Task: estimate the GGA-PBEsol result for cubic Pb7SnSe8 (lead tin selenide) (space group #225).
Answer: polycrystalline shear modulus in the Voigt-Reuss-Hill approximation 30.00 GPa, polycrystalline Young's modulus (Hill) 75.96 GPa, elastic constant C11 139.9 GPa, elastic constant C12 11.20 GPa, elastic constant C44 16.98 GPa and Hill-averaged Poisson ratio 0.266